Simulation summary

When NbC (Fm-3m) is measured, the mean surface energy is 2.35 J/m².
Task: estimate the DFT-PBEsol result for a (110) slab of NbC [F-43m] (8.5 Å film).
Answer: surface formation energy 2.20 J m-2

Q: What does HSE06@PBE give for a sheet of ordered Zn0.25Cd0.75Se [I-42m] (2 layers)?
A: The ionization potential is 6.42 eV.

Q: What does DFT-PBEsol give for Mo_Nb in Li2TaNbO6 [R3] (1 in 4)?
A: The calculated largest energy gap near the Fermi level is 2.473 eV and the calculated gap between the highest occupied and lowest unoccupied levels is 0.000 eV.

As measured, bulk CsI (CsCl type, Pm-3m) has a band gap of 6.1 eV.
Q: What does HSE06@PBE give for a (110) slab of CsI [Fm-3m] (11.1 Å film)?
A: The calculated Eg^dir is 4.361 eV.

Q: What does DFT-PBEsol give for V_O× in SbFeO3 [R3m] (30-atom cell) (remark: doubtful)?
A: The total spin magnetic moment of the cell is 0.481 μB and the largest local spin magnetic moment μ_spin is 3.608 μB.

Q: What does DFT-PBE give for a (11-20) slab of Sc2CSe [P3m1] (5.7 Å film)?
A: The EA is 2.72 eV.

Q: What does DFT-PBE give for ordered Ge0.5Si0.5O2 [C2221]?
A: The a-axis lattice constant is 7.173 angstrom, the b is 7.180 angstrom and the unit-cell edge length c is 7.110 angstrom.

Task: estimate the DFT-PBEsol result for the (110) surface of tetragonal BaO2 [I4/mmm] (13.3 Å film).
Answer: EA 1.05 eV